{"formula": "(101̄0)-oriented trigonal MgCd₂Zn₃S₆ surface", "sg": "P31m", "case": "17.6-Å-thick slab", "xc": "AM05", "remark": "doubtful: it includes the strain energy of another functional's geometry", "surface energy per unit area [J/m^2]": 0.4}
{"formula": "tetragonal BaRuIrGe₂", "sg": "I4̄m2", "xc": "HISS", "density of electronic states g(E) within roughly 0.2 eV on either side of the Fermi level [states/eV per atom]": 0.301}
{"formula": "Nb8Pt", "sg": "I4/mmm", "case": "(110) surface, 13.7 Å film", "xc": "SevenNet-l3i5 (machine-learned potential)", "surface energy per unit area [J/m^2]": 2.2}
{"formula": "tetragonal Sr₂Cu₄GaSn₃", "sg": "P4̄m2", "case": "neutral missing tin atom (v_{Sn}) (5-fold site), cell size N_atoms = 30", "xc": "rev-vdW-DF2", "density of electronic states g(E) within roughly 0.4 eV on either side of the Fermi level [states/eV per atom]": 0.458}
{"formula": "Ti10Sn7", "sg": "P-31m", "case": "V substituting for Ti (14-fold site), 1 in 20", "xc": "optB88-vdW", "density of electronic states g(E) within roughly 0.4 eV on either side of the Fermi level [states/eV per atom]": 0.902}
{"formula": "(110)-oriented CsCl-type FeSi surface", "case": "17.4-Å-thick slab", "xc": "r2SCAN+rVV10", "electron work function [eV]": 5.0}
{"formula": "Sr₃CaZn₂", "case": "(110)-cut slab, thickness ~8 Å, Y replacing the outermost Ca atoms", "xc": "HSE06 hybrid DFT", "computed E_gap [eV]": 0.0}
{"formula": "orthorhombic RuRhAl₁₂", "sg": "Amm2", "case": "neutral rhodium antisite on the aluminum site (Rh_{Al}) (next to 10 Al and 1 Ru), 28-atom simulation cell, with respect to the elemental phases", "xc": "r2SCAN meta-GGA", "E_form [eV]": -2.2}